1. wurtzite gallium nitride, Cd(Ga)-S(N) associate, charge +1, spin 1/2, about C1 symmetry, nucleus: Cd with 3 N at 2.10 to 2.21 Å and 1 S at 2.40 Å, part of the defect, 2.21 Å from the atom with the most spin: DD-PBE0 on HSE06 geometries (remark: the isotropic part lacks core polarization) Fermi contact coupling constant of ¹¹¹Cd 380 MHz, b(¹¹¹Cd) [A∥ = a + 2b] -40.2 MHz